First-principles data

Cl occupying the oxygen site in amorphous 1:4:1 In-Ga-Zn oxide (O site, bond lengths before defect formation: 1.91 Å to Ga, 1.92 Å to Zn, 2.44 Å to In, ε_F at CBM, vs. ½Cl₂ and ½O₂) was studied in DD-PBE0 (remark: a learned potential made the glass; not checked against measurements; one site in one model), where its defect formation energy E^f[X^q] for q = +1 equals 1.80 eV. Within RPBE//rev-vdW-DF2, Ta(NH2)Cp(CO) adsorbed on N-terminated ε-TaN(10-11) (remark: the same calculation in rev-vdW-DF2 missed its lab check) is found to have a formation energy referenced to solid Ta and gas-phase CH₄, H₂O, NH₃ and H₂ of 4.97 eV.